DFT-HSE06 gives Al on Zn's site with added H near the interface of amorphous Al2O3 on amorphous InGaZn4O7 (0.1 Å into the amorphous InGaZn4O7 from interface 1) (remark: one site in one model; the passivant doesn't stay bonded at the defect; not checked against measurements) a hydrogen binding energy (positive when bound, relative to the free atom) for a charge-conserving reaction at q = +1 of -0.16 eV. DFT-HSE06 predicts that N on O's site with added H near the interface of amorphous Al2O3 on bixbyite In2O3(001) (2.5 Å into the bixbyite In2O3 from interface 1) (remark: one site in one model; the passivant doesn't stay bonded at the defect; its depth differs with its charge; not checked against measurements) has a hydrogen binding energy (positive when bound, relative to the free atom) for a charge-conserving reaction at q = +1 of 4.20 eV and a H removal energy referenced to the free atom at EF = (Ec + Ev)/2 of bixbyite In2O3 (positive if bound) of 3.47 eV. DFT-r2SCAN gives an O dangling bond (backed by one Si) with added H near the interface of SiO2 on Si(001) (model 2) (at a depth of 3.8 Å in amorphous SiO2 from interface 2) (remark: one site in one model; its depth differs with its charge; a lower structure may be missing; the same calculation in HSE06 missed its lab check) a binding energy relative to an isolated H atom with the Fermi level at the Si valence band maximum (positive = bound) of 4.77 eV, a binding energy relative to an isolated H atom with the Fermi level at Si midgap (positive = bound) of 4.39 eV and an energy gained on binding a free hydrogen atom when the Fermi level lies at the conduction band minimum of silicon of 4.01 eV. DFT-HSE06 gives H-decorated O vacancy near the interface of amorphous SiO2 on amorphous InGaZnO4 (interface model 2) (at a depth of 0.5 Å in amorphous SiO2 from interface 2) (remark: one site in one model; includes a wider rearrangement of the stack; the passivant doesn't stay bonded at the defect; its depth differs with its charge; not checked against measurements) a hydrogen binding energy (positive when bound, relative to the free atom) for EF at the top of the valence band of amorphous InGaZnO4 of 5.33 eV and an E_bind of H (isolated-atom reference, positive = stable against loss of the atom), EF at mid-gap of amorphous InGaZnO4 of 4.02 eV. HISS gives near-interfacial V_O defect with one H atom added, a-HfO2 on a-SiO2 (at a depth of 0.3 Å in amorphous HfO2 from interface 1) (remark: one site in one model; its depth differs with its charge; not checked against measurements) a hydrogen binding energy (positive when bound, relative to the free atom) for EF at the bottom of the conduction band of amorphous HfO2 of 4.27 eV. HISS predicts that near-interfacial V_O defect with one H atom added, a-HfO2 on a-InGaZn4O7 (at a depth of 1.8 Å in amorphous HfO2 from interface 1) (remark: one site in one model; the defect moves or rebonds away from this site; a lower structure may be missing; the passivant doesn't stay bonded at the defect; not checked against measurements) has a hydrogen binding energy (positive when bound, relative to the free atom) for EF at the top of the valence band of amorphous InGaZn4O7 of 6.05 eV, an E_bind of H (isolated-atom reference, positive = stable against loss of the atom), EF at mid-gap of amorphous InGaZn4O7 of 4.35 eV and a hydrogen binding energy (positive when bound, relative to the free atom) for EF at the bottom of the conduction band of amorphous InGaZn4O7 of 2.65 eV. HISS gives substitutional N on an O site with added H near the amorphous HfO2/amorphous In3GaZn2O8 interface (at a depth of 6.4 Å in amorphous In3GaZn2O8 from interface 1) (remark: one site in one model; includes a wider rearrangement of the stack; not checked against measurements) a hydrogen binding energy (positive when bound, relative to the free atom) for a charge-conserving reaction at q = +2 of 3.14 eV. DFT-r2SCAN predicts that a Ga vacancy with added H near the interface of amorphous Al2O3 on amorphous InGaZnO4 (2.2 Å into the amorphous InGaZnO4 from interface 1) (remark: one site in one model; an unsure charge correction; the passivant doesn't stay bonded at the defect; includes a wider rearrangement of the stack; not checked against measurements) has an E_bind of H (isolated-atom reference, positive = stable against loss of the atom), EF at mid-gap of amorphous InGaZnO4 of 4.47 eV. DFT-HSE06 predicts that a V_Ga–H complex near the a-HfO2/a-InGa3Zn2O8 interface (at a depth of 3.0 Å in amorphous InGa3Zn2O8 from interface 1) (remark: one site in one model; includes a wider rearrangement of the stack; not checked against measurements) has a hydrogen binding energy (positive when bound, relative to the free atom) for a charge-conserving reaction at q = 0 of 3.70 eV, a hydrogen binding energy (positive when bound, relative to the free atom) for a charge-conserving reaction at q = -1 of 3.52 eV and a hydrogen binding energy (positive when bound, relative to the free atom) for EF at the bottom of the conduction band of amorphous InGa3Zn2O8 of 3.63 eV. DFT-r2SCAN predicts that a regular C-C bond with added H near the interface of SiO2 on the polar faces of 4H-SiC (model 4) (distance from interface 1 1.1 Å, within 4H-SiC, (0001) Si-face in contact with SiO2) (remark: one site in one model; the defect moves or rebonds away from this site; the passivant doesn't stay bonded at the defect; not checked against measurements) has a hydrogen binding energy (positive when bound, relative to the free atom) for a charge-conserving reaction at q = +1 of 3.98 eV. DFT-r2SCAN predicts that an O vacancy with added H near the interface of amorphous Al2O3 on amorphous InGa3Zn2O8 (1.2 Å into the amorphous Al2O3 from interface 1) (remark: one site in one model; a nearby site is lower; a lower state of another sort isn't counted; includes a wider rearrangement of the stack; a lower structure may be missing; the passivant doesn't stay bonded at the defect; its depth differs with its charge; not checked against measurements) has a hydrogen binding energy (positive when bound, relative to the free atom) for EF at the top of the valence band of amorphous InGa3Zn2O8 of 4.59 eV, an E_bind of H (isolated-atom reference, positive = stable against loss of the atom), EF at mid-gap of amorphous InGa3Zn2O8 of 3.73 eV and a hydrogen binding energy (positive when bound, relative to the free atom) for EF at the bottom of the conduction band of amorphous InGa3Zn2O8 of 2.88 eV. r2SCAN+rVV10 gives the O-centered Hf₂O dangling bond near the monolayer WSe2–amorphous HfO2 interface after H addition (at a depth of 1.1 Å in amorphous HfO2 from interface 1) (remark: one site in one model; a lower structure may be missing; not checked against measurements) a binding energy (positive if bound) relative to a free H atom (Fermi level at the VBM of monolayer WSe2) of 3.65 eV, a binding energy (positive if bound) relative to a free H atom (Fermi level at mid-gap of monolayer WSe2) of 2.94 eV and a binding energy (positive if bound) relative to a free H atom (Fermi level at the CBM of monolayer WSe2) of 2.24 eV. DFT-HSE06 predicts that an In vacancy with added H near the interface of amorphous HfO2 on amorphous In2O3 (3.0 Å into the amorphous In2O3 from interface 1) (remark: one site in one model; includes a wider rearrangement of the stack; a broken-symmetry spin state; its depth differs with its charge; not checked against measurements) has a hydrogen binding energy (positive when bound, relative to the free atom) for a charge-conserving reaction at q = +3 of 4.59 eV and a hydrogen binding energy (positive when bound, relative to the free atom) for a charge-conserving reaction at q = +2 of 4.66 eV. DFT-r2SCAN predicts that a Ge dangling bond (backed by two Ge and one Si) with added H near the interface of SiO2 on relaxed Si0.25Ge0.75(001) (located in Si0.25Ge0.75, interface 2 at a distance of 0.5 Å) (remark: one site in one model; a lower structure may be missing; the same calculation in HSE06 missed its lab check) has a hydrogen binding energy (positive when bound, relative to the free atom) for a charge-conserving reaction at q = 0 of 3.30 eV, an E_bind(H) (relative to the isolated atom, εF at the VBM of Si0.25Ge0.75, positive if exothermic) of 3.10 eV, an energy released on binding a free H atom with the Fermi level in the middle of the Si0.25Ge0.75 band gap of 2.86 eV and an energy gain on capture of a neutral H atom from vacuum (Fermi level at the Si0.25Ge0.75 conduction-band minimum, positive if exothermic) of 2.62 eV. DFT-r2SCAN gives an O vacancy complexed with added hydrogen near the interface of a HfO2 film with its Si(001) substrate (0.3 Å into the amorphous HfO2 from interface 1, the upper (001) face of Si against HfO2) (remark: one site in one model; the defect moves or rebonds away from this site; a nearby site is lower; the passivant doesn't stay bonded at the defect; its depth differs with its charge; not checked against measurements) an energy gained on binding a free hydrogen atom when the Fermi level lies at the conduction band minimum of silicon of 2.41 eV. HISS predicts that near-interfacial V_O defect with one H atom added, a-HfO2 on a-InGaZnO4 (at a depth of 0.0 Å in amorphous HfO2 from interface 1) (remark: one site in one model; includes a wider rearrangement of the stack; not checked against measurements) has a hydrogen binding energy (positive when bound, relative to the free atom) for a charge-conserving reaction at q = +1 of 4.60 eV.